Simulation summary

crystal, case, method, remark, energy relative to 0.5 rutile TiO2 + 0.5 rutile SnO2 [meV per formula unit]
rutile TiO2/SnO2 (110) superlattice, "alternating 1 and 1 cation planes, zero stress", r2SCAN+rVV10, not checked against measurements, 88.0